CaRuO4 (I41/amd), -1% biaxial strain in the (001) plane | DFT-PBEsol | magnetic moment: 0.00 μB/atom
monoclinic Pt2Fe2Zr4SbAs3 (C2), -3% (100) biaxial strain | PET-MAD-S 1.6 (machine-learned potential) | volume: 18.1 Å³/atom
orthorhombic In6Rh4Sc3Hf3 (Amm2) | DFT-PBEsol | volume: 19.2 Å³/atom
monoclinic Y4OTe5 (C2/m) | DFT-PBEsol | mean distance from the O site to its 6 nearest neighbours: 3.192 Å
orthorhombic CdLuCsTe3 (Cmcm) | DFT-r2SCAN | hole mass (harmonic mean over directions): 0.383 m_e
CsTlVF2Br4 (I-4m2) | TM | largest spin moment on one atom: 0.920 μB
orthorhombic InCa2 (Pnma), +2% biaxial (001) strain at constant perpendicular cell length | DFT-r2SCAN | density of states within about 0.4 eV of the Fermi level: 0.736 states/eV per atom | energy relative to the unstrained cell: 5.051 meV/atom | mean in-plane stress, positive in tension: 1.308 GPa
trigonal Ag2NaRbTe2 (P-3m1) | PET-MAD-S 1.6 (machine-learned potential) | shear modulus (Hill average): 14.31 GPa | Young's modulus (Hill average): 36.17 GPa | elastic constant C11: 68.81 GPa | elastic constant C12: 29.43 GPa | elastic constant C13: 12.35 GPa | elastic constant C33: 23.84 GPa
orthorhombic CsCaI3 (cesium calcium iodide) (Cmcm) | evGW@r2SCAN | calculated band gap: 6.80 eV
tetragonal PtPd2Yb (P4/mmm), -1.6% (001) biaxial strain | DFT-r2SCAN (remark: doubtful) | volume: 16.7 Å³/atom
moganite (silica), -1.6% (010) biaxial strain | HSE06+BSE | binding energy of the lowest direct exciton: 1.060 eV | refractive index at 589 nm with excitons: 1.615 [measured: unstrained SiO2 (amorphous): refractive index = 1.458 (visible); unstrained SiO2 (α-quartz, P3121): exciton binding energy = 0.6 eV (single crystal, approximate, absorption edge minus first exciton peak)]
Zn4Cd6SeSTe8 (P1), +1% biaxial strain in the (001) plane | sX-LDA | calculated band gap: 1.32 eV